optB88-vdW gives tetragonal Sr2ZrRuO6 (#127) a volume of 13 Å³/atom. DFT-PBE predicts that tetragonal Sn2Ge2TeO (#99) has a formation energy of 0.0 eV/atom. DFT-PBEsol gives CsLaCl4 (R-3m) (at 3 GPa) a volume of 30 Å³/atom. DFT-PBEsol gives Ba2SnTiO6 (P4/mmm) a formation energy of -2.8 eV/atom.